Calculated properties

| formula | symmetry | case | theory | remark | result |
|---|---|---|---|---|---|
| ordered Mg0.75Cd0.25Te | P-43m | Bi replacing Mg (BiMg), alloy with an ordered atomic arrangement | r2SCAN+rVV10 with HSE06 band edges | spin-orbit coupling matters here, and is left out; the host's gap may be too narrow | charge-state transition level (1+/0) referenced to the VBM 1.88 eV; charge-state transition level (1+/0) under the CBM 0.87 eV; charge-state transition level (0/1−) referenced to the VBM 2.38 eV; charge-state transition level (0/1−) under the CBM 0.37 eV |
| an extra Ni atom in amorphous Si4O5N2 | - | mean over cells' lowest sites | r²SCAN | not checked against measurements; a learned potential made the glass | charge-state transition level (2+/1+) referenced to the VBM 0.58 eV; charge-state transition level (1+/0) referenced to the VBM 1.78 eV; charge-state transition level (0/1−) referenced to the VBM 2.61 eV |
| GaAs (gallium(III) arsenide) | - | O replacing As next to a missing As atom (OAs–VAs), overall spin moment 0 μB when the defect charge is +2, 1 μB when it is +1, metastable arrangement when it is +2 | DD-r2SCAN | one charge is never the lowest (negative U) | charge-state transition level (2+/1+) referenced to the VBM 0.41 eV; charge-state transition level (2+/1+) under the CBM 0.94 eV |
| sinoite (disilicon dinitride oxide) | - | antisite N on the O sublattice next to a missing O atom (NO–VO), lowest formation energy configuration for each q | DD-r2SCAN | not checked against measurements | charge-state transition level (0/1−) referenced to the VBM 3.06 eV; pressure dependence of the (0/-1) level above E_V, d(E_T − E_V)/dP 5 meV/GPa; pressure coefficient of E_C − ε(0/-1) 58 meV/GPa |
| ferroelectric LN | - | vanadium replacing Nb | DD-RSH-CAM | less sure for a partly filled d or f shell; the carriers may be the host's own; a charge may not be stable; this method missed its lab check | charge-state transition level (2+/0) referenced to the VBM 2.22 eV; charge-state transition level (2+/0) under the CBM 3.97 eV |
| alpha-quartz silicon dioxide | - | Hf replacing Si next to a native O interstitial (Hf_Si–O_i), lowest formation energy configuration for each q | DD-r2SCAN | not checked against measurements | charge-state transition level (1−/2−) referenced to the VBM 6.02 eV |
| CaF2 (calcium fluoride) | Fm-3m | native F interstitial next to a native F interstitial (F_i–F_i), lowest formation energy configuration for each q | HSE06 | the spin is unsure; not checked against measurements | charge-state transition level (1+/0) referenced to the VBM 1.05 eV; pressure dependence of the (+1/0) level above E_V, d(E_T − E_V)/dP -24 meV/GPa; pressure coefficient of E_C − ε(+1/0) 100 meV/GPa |
| Ge4Se3S | P-1 | Na on Ge's site, an ordered alloy, on the 2i site with 1 S + 2 Se neighbours at a mean 2.53 Å | r2SCAN+rVV10 with HSE06 band edges + a hydrogenic model with r2SCAN's band mass | this method missed its lab check | charge-state transition level (0/1−) referenced to the VBM 0.04 eV; charge-state transition level (0/1−) under the CBM 1.41 eV |
| Se on S's site in free-standing monolayer GeS (puckered) | - | - | HSE06 | the defect holds the carrier little better than the perfect sheet does; one charge is never the lowest in HSE06 (negative U); such values missed their lab check | charge-state transition level (0/1−) referenced to the VBM 2.75 eV; charge-state transition level (0/1−) under the CBM -0.30 eV; (0/-1) charge transition level relative to the vacuum level -2.84 eV |
| beta-Ga2O3 | C2/m | Pd on Ga's site, on the Ga site with 6 O neighbours at a mean 2.00 Å, net spin 0 μB at charge +1 and 1 μB at charge 0 | HSE06 | - | charge-state transition level (1+/0) referenced to the VBM 2.42 eV; charge-state transition level (1+/0) under the CBM 1.79 eV |
| GaN (gallium(III) nitride) | - | Ca replacing Ga next to Si replacing Ga (CaGa–SiGa), lowest formation energy configuration for each q | DD-r2SCAN | not checked against measurements | charge-state transition level (1+/0) referenced to the VBM 0.50 eV; pressure dependence of the (+1/0) level above E_V, d(E_T − E_V)/dP -3 meV/GPa; pressure coefficient of E_C − ε(+1/0) 41 meV/GPa |
| CdTe (cadmium telluride) | - | Zn in an interstitial position (Zn_i) | G0W0@r2SCAN + r2SCAN+rVV10 relaxation energies | a lower state may be missing; spin-orbit coupling matters here, and is left out; not converged with the cell's size; not checked against measurements | charge-state transition level (2+/0) referenced to the VBM 1.37 eV |
| Si (silicon) | - | substitutional Pt impurity next to a substitutional S impurity (PtSi–SSi), overall spin moment 1 μB when the defect charge is +1, 2 μB when it is 0 | r²SCAN | the spin is unsure; this method missed its lab check | charge-state transition level (1+/0) referenced to the VBM 0.48 eV; charge-state transition level (1+/0) under the CBM 0.29 eV |
| Ge (germanium) | - | substitutional Bi impurity next to a substitutional C impurity (BiGe–CGe), lowest formation energy configuration for each q | HSE06 | - | charge-state transition level (1+/0) referenced to the VBM 0.41 eV; pressure dependence of the (+1/0) level above E_V, d(E_T − E_V)/dP 15 meV/GPa; pressure coefficient of E_C − ε(+1/0) 36 meV/GPa |
| zinc-blende InP | F-43m | Rh on In's site, in its lowest form at each charge | DD-r2SCAN | the spin is unsure | charge-state transition level (1+/0) referenced to the VBM 0.53 eV; pressure dependence of the (+1/0) level above E_V, d(E_T − E_V)/dP -3 meV/GPa; pressure coefficient of E_C − ε(+1/0) 91 meV/GPa |
| rhombohedral bismuth(III) telluride | - | C in an interstitial position (C_i) | HSE06 | a lower state may be missing; spin-orbit coupling matters here, and is left out; this method missed its lab check | charge-state transition level (2+/2−) referenced to the VBM 0.38 eV |